Calculated properties

We ran r2SCAN on an O atom (bonded to 1 In, 2 Ga and 1 Zn; 3.71 Å from the defect) at interstitial H (charge -1; as a hydroxyl; nearest metals In at 2.6 Å, In at 2.7 Å, In at 2.9 Å, Ga at 3.1 Å and In at 3.3 Å) in amorphous InGaZnO4 of low density (5.53 g/cm³) (remark: such values missed their lab check; a learned potential made the glass; metals trap two of the electrons, and in HSE06 such forms are almost never as stable as charge +1) and found that its ¹⁷O quadrupolar coupling constant C_Q is -3.03 MHz and its quadrupole asymmetry parameter η is 0.42.